{"formula": "Al7BN8", "sg": "#8", "case": "W substitutional on Al, ordered compound, not a random alloy, Wyckoff site 4b, 4 × N at d_avg = 1.90 Å", "xc": "DD-RSH-CAM", "distance from the W atom to its nearest neighbour, N (charge +3) [Å]": 1.80, "displacement of the W atom from the lattice site (charge +3) [Å]": 0.14, "distance from the W atom to its nearest neighbour, N (charge +2) [Å]": 1.80, "displacement of the W atom from the lattice site (charge +2) [Å]": 0.16, "distance from the W atom to its nearest neighbour, N (charge +1) [Å]": 1.92, "displacement of the W atom from the lattice site (charge +1) [Å]": 0.20}
{"formula": "w-InN", "case": "W interstitial", "xc": "r²SCAN", "distance from the W atom to its nearest neighbour, N (charge +4) [Å]": 1.85}
{"formula": "InAl7N8", "sg": "#8", "case": "W substitutional on In, atomically ordered alloy", "xc": "HSE06", "distance from the W atom to its nearest neighbour, N (charge +3) [Å]": 1.86, "displacement of the W atom from the lattice site (charge +3) [Å]": 0.04, "distance from the W atom to its nearest neighbour, N (charge +2) [Å]": 1.90, "displacement of the W atom from the lattice site (charge +2) [Å]": 0.06, "distance from the W atom to its nearest neighbour, N (charge +1) [Å]": 1.96, "displacement of the W atom from the lattice site (charge +1) [Å]": 0.14}
{"formula": "BN", "sg": "#216", "case": "W interstitial", "xc": "HSE06", "distance from the W atom to its nearest neighbour, N (charge +3) [Å]": 1.84, "distance from the W atom to its nearest neighbour, N (charge +2) [Å]": 1.86, "distance from the W atom to its nearest neighbour, B (charge +1) [Å]": 1.89, "distance from the W atom to its nearest neighbour, B (charge 0) [Å]": 1.89, "distance from the W atom to its nearest neighbour, B (charge -2) [Å]": 1.88}
{"formula": "YAl3N4", "sg": "Cm", "case": "W on Al's site, an ordered alloy, on the 2a site with 4 N neighbours at a mean 1.96 Å", "xc": "DD-RSH-CAM", "distance from the W atom to its nearest neighbour, N (charge +3) [Å]": 1.84, "displacement of the W atom from the lattice site (charge +3) [Å]": 0.08, "distance from the W atom to its nearest neighbour, N (charge +2) [Å]": 1.85, "displacement of the W atom from the lattice site (charge +2) [Å]": 0.05, "distance from the W atom to its nearest neighbour, N (charge +1) [Å]": 1.99, "displacement of the W atom from the lattice site (charge +1) [Å]": 0.19}
{"formula": "w-AlN", "case": "W interstitial", "xc": "r²SCAN", "remark": "the guest may have taken a host atom's site", "distance from the W atom to its nearest neighbour, N (charge +5) [Å]": 1.83, "distance from the W atom to its nearest neighbour, N (charge +4) [Å]": 1.93}